r²SCAN gives Sc2PBi in P63/mmc (+1.5% biaxial strain in the (11-20) plane, other dimensions held) a lowest zone-centre optic mode frequency (negative when imaginary) of 54.97 cm⁻¹. HISS predicts that MnSnZn in No. 129 (lattice parameters set to MnZnGe values) has a lowest zone-centre optic mode frequency (negative when imaginary) of 81.28 cm⁻¹.